compound; symmetry; theory; remark; E_form [eV atom⁻¹]
Li8Ge; I4/mmm; PET-OMAD-S (machine-learned potential); -; -0.1
Ge2SnS2Te; I4/mmm; rMS-RPBEl; -; 0.0
Zr3Co2Cu; P4/mmm; MACE-MPA-0 (machine-learned potential); -; -0.2
PtZrMoSe6; P3m1; r2SCAN+SOC; doubtful: it includes the strain energy of another functional's geometry; -0.8
Hf3B2N; P-3m1; PBEsol; -; -1.0
CaNi2AlSi; I-4m2; RPA@r2SCAN; -; -0.4
MnFe8Co3Ni4; P4mm; HSE06; doubtful: it includes the strain energy of another functional's geometry; 0.0
TaWS2Se2; Pm; HSE06+D3(BJ); doubtful: it includes the strain energy of another functional's geometry; -0.9